First-principles data

We ran r2SCAN ΔSCF on HSE06 geometries on an In atom (bonded to 5 O at 2.08 to 2.18 Å; 2.6 Å from the defect's centre; 4.5 Å into the amorphous InGaZnO4 from the interface) at an O vacancy (charge 0; 5.2 Å into the amorphous InGaZnO4 from the interface) in a stack of amorphous HfO2 film on amorphous InGaZnO4 (remark: atoms' shifts narrowly missed their lab check; one small model of the interface) and found that its In 3d BE shift (reference: mean peak position inside the amorphous InGaZnO4, defect absent) is 0.01 eV.
We ran r2SCAN+rVV10 on one Co atom on free-standing graphene with a divacancy whose 4 rim atoms are replaced by N (remark: not checked against measurements; the atom falls into the opening, which then holds it; leaving the opening costs more) and found that its cross-layer diffusion barrier starting at the landing site is 0.00 eV.
We ran RPA@PBEsol//r2SCAN+rVV10 on the reaction HF(g) → HF(surface, split or whole) on hydroxylated monoclinic HfO2(-111) with 2.3 terminal and 2.3 bridging OH per nm², after adsorption of 0.8 HF per nm² (1.31 nm² surface cell) (remark: not checked against measurements) and found that its ΔE_r averaged over coverage from 0 to this value is -1.85 eV.
We ran DFT (PBEsol) on polar orthorhombic (Pca21) HfO2 with Pr on 6.25% of the cation sites and compensating vacancies on 1.56% of the O sites (stress-free, one quasi-random Hf30Pr2O63 cell) (remark: not checked against measurements) and found that its bulk modulus (Voigt–Reuss–Hill average) is 204 GPa and its VRH shear modulus is 101 GPa.
When anatase TiO2 ((101) film at +3% biaxial strain, space group C2/m, the ideal anatase cell's axes) is calculated with DFT (PBEsol) (remark: the same calculation in r2SCAN+rVV10 missed its lab check; r2SCAN+rVV10 missed a lab check of how strain shifts anatase's soft mode), the a-axis soft-mode frequency is 268 cm⁻¹, the frequency of the soft mode polarized along b is 133 cm⁻¹, the soft-mode wavenumber along c is 309 cm⁻¹, the Δε_soft/ε_ion along a is 0.74, the soft-mode share of the b-axis lattice permittivity is 0.97 and the c-axis soft-mode contribution normalized to the c-axis ionic dielectric constant is 0.96.
When the gas-phase reaction ZnMe(NEtMe) → Zn(NEtMe) + Me is calculated with ωB97M(2)//PBE0-D3(BJ) (remark: the same calculation in ωB97M-V missed its lab check), the enthalpy of bond dissociation at 298 K is 325.0 kJ mol⁻¹.
We ran optB88-vdW//r2SCAN+rVV10 on (1,3-cyclohexadiene)(p-cymene)ruthenium adsorbed on a full inhibitor layer of acetic acid (bound by AcOH + OH* → C2H3O2* + H2O; 3.4 per nm²) on a-SiO2 (4.1 OH/nm²) (1.45 nm² supercell) (remark: not checked against measurements; one patch of a glass that a learned potential made; the slab has a lower form) and found that its adsorption energy of the intact molecule, negative when bound is -1.16 eV.
When the •Si≡N3 defect near the interface of Si3N4 on polar-face GaN (1.0 Å into the amorphous Si3N4 from interface 2, the N face, (000-1), of GaN against Si3N4, total charge 0, reaction: Si• + HF → Si-F + H) is calculated with LC-ωPBE (remark: one path at one site in one model; the released atom ends up bonded, not free; not checked against measurements), the E_IS − E(DB⁰) − E(HF, gas) is -0.16 eV, the apparent reaction barrier measured from the isolated neutral dangling bond and gaseous HF is 0.11 eV and the reaction energy at infinite separation of reactants and products is -0.84 eV.
We ran rev-vdW-DF2 on Mo(321) with adsorbed SiHCl2 and found that its closest Cl(ads)–Mo(surf) contact is 2.58 Å, its closest Si(ads)–Mo(surf) contact is 2.45 Å, its closest H(ads)–Mo(surf) contact is 1.89 Å, its maximum Cl–Si bond distance in the adsorbate is 2.27 Å and its Si-H bond length of the adsorbed species is 1.67 Å.
When Hf(OiPr)4 adsorbed on bare Ru(0001) (non-dissociative adsorption, θ = 0.63 nm⁻²) is calculated with r2SCAN+rVV10, the deformation energy of the substrate is 0.31 eV, the adsorbate distortion energy is 3.04 eV, the adsorbate-surface interaction energy E_int at the adsorbed geometry is -6.77 eV and the nonlocal dispersion contribution to the adsorption energy is -1.69 eV.
When the reaction Si-H* + SiH4 → Si-SiH3* + H2 (ligand exchange on a hydrogen-ended surface) on Si(100)-(2×1), with one H on each dimer atom (1.18 nm² cell) is calculated with transition-state theory on r2SCAN+rVV10 (remark: not checked against measurements), the base-10 log of the elementary-step rate constant, in s⁻¹, from the adsorbed initial state at 300 °C is -9.4.
When antipolar orthorhombic (Pbca) ZrO2 doped with 6.25 cat.% Ce (epitaxially strained to the (111) plane of the polar phase at -3% biaxial strain, in its own lowest-energy orientation, single Zr30Ce2O64 SQS) is calculated with DFT (r2SCAN) (remark: not checked against measurements), the smallest of the three pseudocubic lattice parameters is 5.030 Å, the intermediate-length cell edge in the pseudocubic setting is 5.070 Å and the longest pseudocubic lattice constant is 5.229 Å.
When the dissociation step *SiH3SiH2 → *SiH3 + *SiH2 on the (110) facet of CoSi2 terminated by both Co and Si is calculated with harmonic transition-state theory on optB88-vdW//rev-vdW-DF2 (remark: the same calculation in rev-vdW-DF2 missed its lab check on barriers; the barrier may be far too high, as the path may not begin at the reactant's lowest pose; an earlier saddle may be higher), the log10 of the reverse reaction rate per site in s⁻¹ at unit coverages and 300 °C is 8.2.
We ran DFT (r2SCAN) on an O atom (bonded to 4 In; to 3 In without the defect; 3.36 Å from the defect) at interstitial H (charge -1; as a hydroxyl; nearest metals In at 2.2 Å, In at 2.4 Å, In at 2.5 Å, In at 3.0 Å and In at 3.4 Å) in In2O3 with an amorphous structure (remark: not checked against measurements; a learned potential made the glass; it may ionize in a larger cell; metals trap two of the electrons, and in HSE06 such forms are almost never as stable as charge +1; without the cell's charged background, about 0.2 eV higher per unit of positive charge; with the core hole its sign may differ) and found that its initial-state contribution to the O 1s binding energy shift from the average over O atoms in the defect-free film is 0.02 eV and its O 1s BE shift (initial state only, same atom, defective minus pristine) is 0.10 eV.
We ran CCSD(T)//ωB97X-D3(BJ) on the gas-phase formation of Ta(SiH3)(CH3)2Cl2 and CH4 from Ta(CH3)3Cl2 and SiH4 by silylation (remark: not checked against measurements) and found that its ΔH_r(T = 298 K) is -3.5 kJ mol⁻¹.
When the reaction Si-O + H2 → Si-H + H-O of one molecule with one Si-O bond in porous organosilicate glass (SiCOH) with two methyl groups to three Si (modelled as Si27C18O45H54) (at one 1.64 Å bond picked for a low transition state and for a low product, with the attacked Si bonded to 3 O and 1 C, and the leaving O to 2 Si at an angle of 128° to the bond) is calculated with transition-state theory on r2SCAN+rVV10 (remark: not checked against measurements; the glass is a bond-switching model; no tunnelling or back reaction), the lg A at 900 °C (prefactor A in s⁻¹, incl. ZPVE contribution) is 11.6.
We ran HISS on O vacancy with 2 added F atoms near the amorphous Al2O3/amorphous InGaZnO4 interface (distance from interface 1 into the amorphous Al2O3: 1.2 Å) (remark: one site in one model; shallow levels aren't counted) and found that its stable charge state across the a-InGaZnO4 band gap is 0.00 e.
When the aqueous cleavage of the Ge-H bond of GeH(GeH3)2-H (a cluster model of germanium) by F⁻ (4 further explicit waters, etchant at 1 mol/L, direct path with no adduct) is calculated with LC-ωPBE-D3(BJ)/SMD//B3LYP-D4 (remark: this method missed its lab check), the free energy of the pre-reaction complex with respect to the isolated reactants at 25 °C is 30.4 kJ mol⁻¹, the Gibbs energy of the activated complex minus that of the isolated reactants at 25 °C (Ge–F formation and Ge–H rupture with transfer of hydrogen) is 174.9 kJ mol⁻¹ and the Gibbs free energy of the product complex relative to the separated reactants at 25 °C is 56.3 kJ mol⁻¹.
We ran r2SCAN+rVV10 on monoclinic (P21/c) ZrO2 with Al on 6.25% of the cation sites and W on 3.12% of the cation sites (stress-free, one quasi-random Zr29Al2WO64 cell) and found that its average Born effective charge of Al is 3.49 e, its average Born effective charge of Zr is 5.29 e, its average Born effective charge of W is 6.67 e and its average Born effective charge of O is -2.61 e.
When gaseous SnH3(NCO)⁻ (doublet, anion of: trihydrido(isocyanato)tin) is calculated with ωB97X-D3(BJ), the energy of zero-point vibrations is 0.822 eV, the lowest normal-mode frequency (harmonic) is 61 cm⁻¹ and the harmonic wavenumber of the highest-frequency mode is 2248 cm⁻¹.
When the dissociation of gaseous AlCl2(PH3) into AlCl2 and PH3 is calculated with PBE0-D3(BJ)//ωB97X-D3(BJ) (remark: not checked against measurements), the 0 K bond dissociation energy is 0.62 eV.
When rutile TiO2–SiO2 with (100) superlattice ordering (bilayer period of 7 + 1 cation planes, zero-stress P2/m phase, directions indexed as in ideal rutile) is calculated with DFT (PBEsol) (remark: the same calculation in r2SCAN+rVV10 missed its lab check; undoped rutile TiO2 comes out much too soft), the a-axis soft-mode frequency is 119 cm⁻¹, the frequency of the soft mode polarized along b is 140 cm⁻¹, the soft-mode wavenumber along c is 67 cm⁻¹, the Δε_soft/ε_ion along a is 0.22, the soft-mode share of the b-axis lattice permittivity is 0.19 and the c-axis soft-mode contribution normalized to the c-axis ionic dielectric constant is 0.11.
We ran r2SCAN-D4//ωB97X-D3(BJ) on the gas-phase ion-pair formation e⁻ + WF5(OtBu) → WF5⁻ + OtBu⁺ (rearranged) + e⁻ (remark: not checked against measurements) and found that its 0 K thermochemical threshold energy is 8.09 eV.
When the point defect Mo(i) in zinc-blende gallium(III) antimonide is calculated with r2SCAN+rVV10 with HSE06 band edges (remark: an unsure finite-size correction; a lower state may be missing), the ZPL of the conduction-band-to-defect transition (initial charge state +1) is 0.49 eV, the Franck-Condon shift d_FC for capture of an electron by a center of charge +1 is 0.11 eV, the mean phonon energy ħω for electron capture at q = +1 is 18 meV, the lower limit on the Huang–Rhys factor for electron capture by a center of charge +1 is 6.0, the classical electron capture barrier for charge state +1 is 0.35 eV and the spectral width of the emission at T = 300 K (e⁻ capture, initial q = +1) is 0.18 eV.
We ran PBEsol on rescaled r2SCAN geometries on a free-standing 0.75 nm thick (101) film of Mo2N (space group I41/amd) (12 atomic layers, both faces Mo-terminated and cut 0.94 Å above the next Mo/N layer) (remark: not checked against measurements) and found that its E − E_bulk per atom at 0 K is 0.606 eV per atom and its (E − E_bulk)/A at 0 K (A the nominal surface area) is 3.08 J/m2.
When an isolated pair of neutral Na atoms (lowest electronic state found, spin-unrestricted) is calculated with scalar-relativistic r2SCAN, the number of unpaired electrons (n_α − n_β) at r = 0.4 Å is 2, the number of unpaired electrons (n_α − n_β) at r = 0.45 Å is 2, the number of unpaired electrons (n_α − n_β) at r = 0.5 Å is 2, the number of unpaired electrons (n_α − n_β) at r = 0.6 Å is 2, the number of unpaired electrons (n_α − n_β) at r = 0.7 Å is 2 and the number of unpaired electrons (n_α − n_β) at r = 0.8 Å is 0.00.
When S substituting for Ni at the Σ3 (111)[1-10] symmetric tilt grain boundary in CsCl-type NiAl (substituting for Ni 1.2 Å from the boundary plane, one solute atom per 0.57 nm²) is calculated with DFT (r2SCAN) (remark: not checked against measurements), the segregation energy E_seg (zero: solute substituting in bulk NiAl, negative: bound) is -1.56 eV.
When adsorbed atomic Ta on Al-terminated Al3Ta(110) is calculated with RPBE//rev-vdW-DF2 (remark: the same calculation in rev-vdW-DF2 missed its lab check), the formation energy referenced to solid Ta is 2.03 eV.
We ran ωB97M-V/SMD//B3LYP-D4 on the second transition state in the aqueous cleavage of the Si-H bond of Si(NH2)3-H (a cluster model of hydrogen-rich nitride or polysilazane) by OH⁻ (3 further explicit waters, etchant at 1 mol/L, associative path; at this point: Si-H breaks) and found that its WBI(Si–H_leaving) is 0.23, its q_IAO(central Si) is 1.69 e and its net atomic charge of the leaving H from IAO population analysis is -0.57 e.
When an O atom (bonded to 4 Hf at 2.12 to 2.43 Å; 3.1 Å into the amorphous HfO2 from the interface) in a stack of amorphous HfO2 on monolayer MoS2 is calculated with HSE06 on HSE06+D3(BJ) geometries (remark: one small model of the interface), the ground-state intrinsic atomic orbital (IAO) charge on the oxygen atom is -0.81 e.
When a free-standing 0.71 nm thick (111) film of Au (space group Fm-3m) (3 atomic layers, 300 K, current along [1-21]) is calculated with PBEsol on rescaled r2SCAN geometries (remark: not checked against measurements), the ballistic conductance normalised to width is 8.39 G₀/nm, the ballistic conductance per unit cross-sectional area is 0.919 ×10¹⁵ S/m², the (G_bal/A)/(G_bal/A)_bulk is 1.04 and the conductivity ratio σ/σ_bulk assuming equal, constant relaxation times is 1.06.
When an isolated neutral N–Se atom pair (unrestricted formalism, lowest electronic state obtained) is calculated with scalar-relativistic r2SCAN, the number of unpaired electrons (n_α − n_β) at r = 1.5 Å is 1.